Crystal; Symmetry; System; Functional; Remark; Result
encounter complex in the gas-phase protolytic reaction of Al(OH)Cl₂ with H₂O yielding Al(OH)₂Cl and HCl; -; singlet; ωB97X-D3(BJ); -; "aluminum–chlorine distance for the bond that the reaction cleaves 2.12 Å; Mayer bond order (MBO) of the Al–Cl bond cleaved during the reaction 1.13; hydrogen–oxygen distance for the bond that the reaction cleaves 0.97 Å; Mayer bond order (MBO) of the H–O bond cleaved during the reaction 0.94; Al–O distance (bond formed in the reaction) 1.95 Å; Al–O Mayer BO (bond made in the reaction) 0.56"
InMe3 adsorbed on bare 4H-SiC(11-20); -; coverage 0.93 per nm², intact; RPBE-D3//r²SCAN+rVV10; "the same calculation in r2SCAN+rVV10 missed its lab check; partly dissociated, with a bond stretched by over 18%; at best metastable, as a reacted form is lower in r2SCAN+rVV10"; Ead (negative values indicate attraction to the surface) -2.48 eV
pristine (010) surface of β-Ga₂O₃; -; ordered monolayer of the carboxylic acid C13H26O2 (R-COOH → RCOO* + H*, R = dodecyl, H* on a surface anion), 1.46 molecules per nm², 1 per cell; r²SCAN+rVV10 on rev-vdW-DF2 geometries; "this kind of calculation missed its lab check; such changes were mostly too negative"; coating-induced work function change Δφ from the vacuum level shift under flat-band conditions -1.25 eV
ZnGaInO₄; P2/m; V_Ga–Hf_In complex, with its cations ordered, on the In site with 6 O neighbours at a mean 2.19 Å, net spin 1 μB at charge -1 and 0 μB at charge -2; DD-r²SCAN + one-dimensional multiphonon theory with HSE06 coupling; "from an extrapolated curve; such values missed their lab check badly, and real capture can be far faster"; σp(T = 300 K) for direct multiphonon capture of a hole at a defect of charge -2 2.7e-16 cm²
5-layer stack of BN in Ab Bc Ab Ba Ac stacking; -; sites lettered from the bottom, anions in capitals; rev-vdW-DF2; "not checked against measurements; this method probably binds layers somewhat too strongly"; binding energy per pair of adjacent layers 21.29 meV/Å²
transition state in the aqueous cleavage of the Si-O bond of Si(CH2Cl)(CH3)2-OSiH3 (a cluster model of a silylated oxide or low-k film) by HF with H3O⁺; -; "3 further explicit waters, etchant at 1 mol/L, its parts already together, direct path with no adduct; at this point: Si-F forms, Si-O breaks and 3 H transfers"; B3LYP-D4/C-PCM; -; "internuclear distance of the scissile Si–O bond to the leaving group 1.843 Å; magnitude of the imaginary frequency ν‡ 394 cm⁻¹; d(Si–F) of the forming bond 2.017 Å; bond angle between the attacking and departing groups 175 degrees"
clean GaP(110); -; "reaction Te(C2H5)2(g) → TeC2H5* + C2H5* (dissociative adsorption; TeC2H5 goes to the Ga atom and C2H5 to the P atom) at two bonded surface atoms (bare Ga and bare P), 1.25 nm² cell"; transition-state theory on RPBE//r²SCAN+rVV10; r2SCAN+rVV10 missed its lab check on barriers; "log10(k/s⁻¹) from the adsorbed state at 400 °C 1.0; log10(k/s⁻¹) from the adsorbed state at 550 °C 3.4; log10(k/s⁻¹) from the adsorbed state at 700 °C 5.0"
amorphous SrTiO3; -; reaction Sr-O + NH3 → Sr-NH2 + H-O of one molecule with one Sr-O bond, at one 2.41 Å bond picked for a low transition state, with the attacked Sr bonded to 7 O, and the leaving O to 2 Ti and 1 Sr at angles of 106° and 159° to the bond; transition-state theory on r²SCAN+rVV10; "not checked against measurements; a learned potential made the glass; other bonds change too; includes the molecule's move from another atom, where it may react more easily; rough, as the saddle's unstable mode wasn't resolved; the attacked bond doesn't fully break; no tunnelling or back reaction"; "log₁₀ A (pre-exponential factor A in s⁻¹, with zero-point correction, 25 °C) 14.7; log₁₀ A (pre-exponential factor A in s⁻¹, with zero-point correction, 400 °C) 13.6; log₁₀ A (pre-exponential factor A in s⁻¹, with zero-point correction, 900 °C) 13.3"
monoclinic HfO₂; P2₁/c; N_O–In_Hf complex, charge -1, spin 1/2, on the O site with 3 Hf at a mean 2.08 Å, about C1 symmetry, nucleus: Hf with 6 O at 2.04 to 2.23 Å and 1 N at 2.10 Å, 2.1 Å from the atom with the most spin; DD-PBE0 on HSE06 geometries; this charge is never the stable one; spin density integrated over the atom's Voronoi cell 0.001 electrons
H-passivated Ge(100)-(2×1), each dimer atom bonded to one H; -; reaction Ge-H* + SiH2Cl2 → Ge-Cl* + SiH3Cl (ligand's swap with surface hydrogen), 1.28 nm² cell; transition-state theory on r²SCAN+rVV10; not checked against measurements; "log10 of the reaction rate per free site in s⁻¹ from the gas at 1 Torr and 100 °C -13.4; log10 of the reaction rate per free site in s⁻¹ from the gas at 1 Torr and 200 °C -10.2; log10 of the reaction rate per free site in s⁻¹ from the gas at 1 Torr and 300 °C -8.1; log10 of the reaction rate per free site in s⁻¹ from the gas at 1 Torr and 400 °C -6.6; log10(k/s⁻¹) from the adsorbed state at 100 °C -5.6; log10(k/s⁻¹) from the adsorbed state at 200 °C -1.8"
single palladium atom on the TiN(111) surface capped by a full NH monolayer at the lattice sites of the next nitrogen layer; -; -; r²SCAN+rVV10; "this method missed its lab check on barriers; an idealized termination"; lowest-barrier direction's hop activation energy 0.084 eV
bixbyite In₂O₃; -; N_O–Ga_In complex, charge +1, on the In site with 6 O at 2.13 to 2.23 Å; r²SCAN; such values missed their lab check, which had only other elements; "In 3d initial-state CLS (binding-energy scale, perfect-crystal reference) of one atom at a distance of 3.0 Å from the defect centre 0.34 eV; initial-state In 3d core-level binding-energy shift relative to the perfect crystal (single atom 3.1 Å from the defect center, lower value of the 2 inequivalent sites at that distance) 0.24 eV; initial-state ΔEB(In 3d) w.r.t. perfect crystal (one atom at r = 3.1 Å from defect center, higher-valued of 2 site types at this r) 0.66 eV; mean In 3d BE shift vs. defect-free bulk in the initial-state approximation (2 atoms 3.7 Å from the defect centre, lower-valued of 2 groups at this distance) 0.35 eV; initial-state ΔEB(In 3d) w.r.t. perfect crystal (one atom at r = 3.7 Å from defect center, higher-valued of 2 site types at this r) 0.66 eV; In 3d initial-state CLS (binding-energy scale, perfect-crystal reference) of one atom at a distance of 4.0 Å from the defect centre 0.36 eV"
thermal ALD of Pt on Pt(111) from Pt(MeCp)(CH3)3, then O2, then H2; -; doses: 10 Pa for 2 s then 100 Pa for 10 s then 100 Pa for 10 s, with 5 s purges; a mean-field microkinetic model on optB88-vdW//rev-vdW-DF2 (worse than guessing on published processes); "this model missed its lab check; the model has no sink for the precursor's carbon, so any that stays limits growth; self-limited growth"; "net Pt GPC at 300 °C 4.9 atoms/nm²; net Pt GPC at 400 °C 3.4 atoms/nm²"
a-ZrO₂/a-SiO₂ interface with a nearby oxygen vacancy; -; 5.7 Å into the amorphous ZrO2 from interface 2, at a site bonded to 3 Zr, Fermi level at the VBM of amorphous ZrO2, against O2 molecules; HISS; "one site in one model; not checked against measurements"; "E_f (q = +1) 2.55 eV; E_f (q = 0) 6.64 eV; E_f (q = -1) 11.98 eV; E_f (q = -2) 17.48 eV"
polar Pca2₁ ZrO₂ containing In on 6.25% of cation sites together with compensating O-site vacancies on 1.56% of O sites; -; (111) film at +2% biaxial strain, one quasi-random Zr30In2O63 cell, uniform polarization reversal with oxygen crossing the cation planes, through Pbcm; r²SCAN+rVV10; -; "mean anion displacement relative to the cations 0.776 Å; path-averaged effective charge of an anion -2.03 e"
gaseous Zn(NMe2); -; name: (dimethylamido)zinc; binary-encounter-Bethe (BEB) theory on G0W0 levels//ωB97X-D3(BJ); not checked against measurements; electron energy at the ionization cross section maximum 78 eV